First-principles data

According to DFT-r2SCAN, Bi₁₀Mo₃O₂₄ (space group #5) has an energy above the convex hull of 0.0 meV/atom, a crystal binding energy relative to isolated atoms of 4.54 eV/atom, a theoretical density of 7.87 g/cm³ and a ΔHf (incl. SOC) of -1.502 eV/atom. According to r²SCAN+rVV10, Tl2SrO2 (space group R-3m) has an energy above the convex hull of 0.0 meV/atom, a crystal binding energy relative to isolated atoms of 4.13 eV/atom, a theoretical density of 8.56 g/cm³ and a ΔHf (incl. SOC) of -1.610 eV/atom.